formula, case, functional, remark, activation barrier from the adsorbed reactant [eV]
reaction SiH3N(CH3)2* → N(CH3)2* + SiH3* on Si-terminated tetragonal MoSi2(112) precovered with 12.1 O per nm², 1.24 nm² cell, r2SCAN+rVV10//rev-vdW-DF2, the same calculation in rev-vdW-DF2 missed its lab check on clean surfaces' barriers; the surface itself rearranges; the layer has a lower arrangement that the search missed; may include a further rebuilding of the surface, 1.45